DFT results

Q: What does PET-OMat-S (machine-learned potential) give for Ga2Cu4MnTi (space group #123)?
A: The volume is 13.4 Å³/atom.

Task: estimate the OFR2 result for the V_{Sb}[0] defect (site 2 of 4) in In5AsSb4 (space group #8) (30-site supercell).
Answer: calculated gap between filled and empty levels 0.000 eV